Calculated properties

Calculations on dissociative electron ionisation of an isolated AsOCl₃ molecule into AsOCl₂⁺, atomic chlorine and 2 outgoing electrons with CCSD(T)//ωB97X-D3(BJ) (remark: not checked against measurements) yield a minimum energy thermochemically required for the reaction at 0 K of 12.35 eV.